Calculated properties

We ran DFT-r2SCAN on an N vacancy with added F near the interface of SiO2 on the polar faces of GaN (d = 1.3 Å into GaN, interface 1: Ga-polar GaN(0001)/SiO$_2$) (remark: one site in one model; the defect moves or rebonds away from this site; includes a wider rearrangement of the stack; not checked against measurements) and found that its binding energy (positive if bound) relative to interstitial F 4.9 Å into the GaN (Fermi level at the CBM of GaN) is 2.65 eV.